We ran r2SCAN+rVV10 on nickel(III) oxide hydroxide in Cm (remark: the magnetic order is undecided) and found that its largest atomic moment is 0.87 μB, its magnetisation is 0.36 T and its lead of parallel spins over the best other order is 1 meV per magnetic atom.
We ran DFT-r2SCAN on ThCrS₃ in Pnma and found that its largest atomic moment is 3.26 μB, its magnetisation is 0.00 T and its lead of parallel spins over the best other order is -10.3 meV per magnetic atom.
We ran r2SCAN+U+rVV10 on VO₇N₂ in I4/mcm and found that its largest atomic moment is 0.80 μB, its magnetisation is 0.00 T and its lead of parallel spins over the best other order is -1 meV per magnetic atom.
We ran r2SCAN+U on PtNiDyO₄ in P2₁/c (remark: 4f moments left out; the magnetic order is undecided) and found that its largest atomic moment is 1.53 μB, its magnetisation is 0.22 T and its size of the spin polarisation at Fermi level is 88 %.
We ran DFT-r2SCAN on Zn3CoTaN4 in Pm (remark: the magnetic order is undecided) and found that its largest atomic moment is 1.61 μB, its magnetisation is 0.12 T, its size of the spin polarisation at Fermi level is 1 % and its lead of parallel spins over the best other order is 0.0 meV per magnetic atom.
When KBi2ScHfOs2O12 in R3 is calculated with DFT-HSE06, the largest atomic moment is 1.38 μB, the magnetisation is 0.00 T and the lead of parallel spins over the best other order is -48 meV per magnetic atom.
We ran r2SCAN+U on vanadium(II) phosphate in C2/m and found that its largest atomic moment is 2.23 μB, its magnetisation is 0.00 T and its lead of parallel spins over the best other order is -231 meV per magnetic atom.
We ran DFT-r2SCAN on Fe3CoCuAl5 in Pm (remark: the magnetic order is undecided) and found that its largest atomic moment is 2.27 μB, its magnetisation is 0.05 T, its size of the spin polarisation at Fermi level is 6 % and its lead of parallel spins over the best other order is -58 meV per magnetic atom.
We ran DFT-r2SCAN on TiYN in C2 (remark: the magnetic order is undecided) and found that its largest atomic moment is 0.13 μB, its magnetisation is 0.06 T and its size of the spin polarisation at Fermi level is 9 %.
We ran r2SCAN+U on WMn₂O₅ in C2/m and found that its largest atomic moment is 4.24 μB, its magnetisation is 0.00 T and its lead of parallel spins over the best other order is -33 meV per magnetic atom.
When SrCoPd in P4/nmm is calculated with DFT-r2SCAN, the largest atomic moment is 2.00 μB, the magnetisation is 0.00 T, the size of the spin polarisation at Fermi level is 0.00 % and the lead of parallel spins over the best other order is -6 meV per magnetic atom.
We ran r2SCAN+U+rVV10 on Sc₂NiSbO₆ in P1̄ and found that its largest atomic moment is 1.70 μB, its magnetisation is 0.00 T and its lead of parallel spins over the best other order is -8 meV per magnetic atom.
We ran DFT-r2SCAN on ZrCo₂Ge in Fm3̄m and found that its largest atomic moment is 1.21 μB, its magnetisation is 0.42 T, its size of the spin polarisation at Fermi level is 100 % and its lead of parallel spins over the best other order is 140 meV per magnetic atom.
When Ba2MnTaO6 in I4/mmm is calculated with r2SCAN+U, the largest atomic moment is 3.33 μB, the magnetisation is 0.00 T and the lead of parallel spins over the best other order is -7.8 meV per magnetic atom.
We ran r2SCAN+rVV10 on MgNi4S5 in P63/mmc and found that its largest atomic moment is 1.32 μB.
We ran DFT-r2SCAN on WBO₄ in I4₁/amd and found that its largest atomic moment is 0.43 μB, its magnetisation is 0.00 T and its lead of parallel spins over the best other order is -82 meV per magnetic atom.
When VSCl in Cc is calculated with r2SCAN+rVV10, the largest atomic moment is 1.72 μB, the magnetisation is 0.39 T and the lead of parallel spins over the best other order is 2 meV per magnetic atom.
We ran r2SCAN+U on Ca3MnAsF5 in P63mc and found that its largest atomic moment is 3.93 μB, its magnetisation is 0.00 T and its lead of parallel spins over the best other order is -134 meV per magnetic atom.
When Mn₂TiC in I4/mmm is calculated with DFT-r2SCAN, the largest atomic moment is 2.75 μB, the magnetisation is 0.00 T, the size of the spin polarisation at Fermi level is 0.00 % and the lead of parallel spins over the best other order is -298 meV per magnetic atom.
We ran DFT-r2SCAN on CuFeSe2 in I-42d and found that its largest atomic moment is 3.43 μB, its magnetisation is 0.00 T and its lead of parallel spins over the best other order is -344 meV per magnetic atom.
When Mn₅Mo₃Zr₂Hf₂ in P6̄m2 is calculated with DFT-r2SCAN, the largest atomic moment is 3.35 μB, the magnetisation is 0.00 T, the size of the spin polarisation at Fermi level is 0.00 % and the lead of parallel spins over the best other order is -168 meV per magnetic atom.
We ran DFT-r2SCAN on Tl5Y3S12 in C2/m and found that its largest atomic moment is 0.17 μB, its magnetisation is 0.00 T and its lead of parallel spins over the best other order is -17 meV per magnetic atom.
When manganese(I) fluoride in R3̄m is calculated with DFT-HSE06, the largest atomic moment is 4.10 μB and the magnetisation is 0.00 T.
When SnCr₂Se₅ in P6̄m2 is calculated with r2SCAN+rVV10, the largest atomic moment is 2.94 μB, the magnetisation is 0.00 T and the lead of parallel spins over the best other order is -3 meV per magnetic atom.